According to RPBE, a sheet of WTe2 (-1.6% uniaxial strain in its plane, at right angles to a shortest lattice vector) has a calculated E_gap of 1.25 eV.
According to WC, zinc-blende ZnSe (biaxially strained by +1% in the (111) plane) (remark: doubtful) has an average of the two in-plane principal stresses (tension taken as positive) of 1.210 GPa.
According to GGA-PBE, Pb6S3SeTe2 (C2/m) (biaxially strained by -1% in the (100) plane) has a strain energy Es of 1.720 meV per atom and an average of the two in-plane principal stresses (tension taken as positive) of -0.927 GPa.
At the GFN1-xTB (tight binding) level, B3 aluminum phosphide shows a HV (empirical estimate) of 5.737 GPa, an isotropic aggregate VP of 7.372 km s⁻¹, a polycrystalline transverse sound velocity of 4.122 km s⁻¹ and an elastic Debye temperature θD of 491.1 K. Experimentally, it has a Vickers hardness of 9.4 GPa (zincblende) and a Debye temperature of 687 K (300 K).
At the GGA-PBE level, W2CoPtP2 (Pmn21) (biaxially strained by -1.5% in the (001) plane) shows a first-shell Co bond distance (max.) of 2.179 Å and a perpendicular strain ε⊥ along the (001) normal of 1.444 %.
At the GGA-PBE level, La3FeAl2O9 (P-3m1) shows a cell parameter a of 5.464 Å, a c-axis length of 6.700 Å, a density ρ of 6.428 g/cc, an average nearest-neighbour interatomic distance of 2.071 Å, a d_min(Fe–first shell) of 1.994 Å and a first-shell Fe bond distance (max.) of 1.994 Å.
According to AM05, MgGaAlSe4 (I-4) (4 GPa) has a CBM effective mass of 0.23 m₀.
According to SevenNet-0 (machine-learned potential), Ti2CN (P4/mmm) (6 GPa) has a lowest zone-center optical phonon frequency (negative if imaginary) of 202.8 cm⁻¹.
According to MACE-MPA-0 (machine-learned potential), PbPd3Se4 (Pmmm) has a bulk modulus of 58 GPa.
According to DFT-LDA, GeSi2 (Cm) has an enthalpy of formation of 0.01 eV/atom.
At the HSE06@PBE level, CsCl-type cesium auride (Pm-3m) (1 GPa) shows a calculated minimum direct energy gap of 1.605 eV.
According to DFT-LDA, CoNiGeSi (P21) ((100)-plane biaxial strain: -1.5%, cell clamped out of plane) has a total DOS at the Fermi energy of 0.430 states/eV per atom, a strain energy Es of 7.555 meV per atom and an average of the two in-plane principal stresses (tension taken as positive) of -7.544 GPa.
At the MACE-MPA-0 (machine-learned potential) level, ScIn4GaN6 (C2/m) shows a cell volume per atom of 12.3 A^3/atom.
At the GGA-PBEsol level, sulvanite-type copper niobium sulfide shows a mh* (harmonic average over directions) of 0.751 m₀.
At the GGA-PBEsol level, ordered Mg0.5Zn0.5O (R-3m) (under +1.2% shear between [11-20] and [1-100]) shows a mh* (harmonic average over directions) of 1.262 m₀.
At the DFT-LDA level, ordered Sc0.5Ga0.5BN2 (Amm2) shows a calculated minimum direct energy gap of 1.966 eV.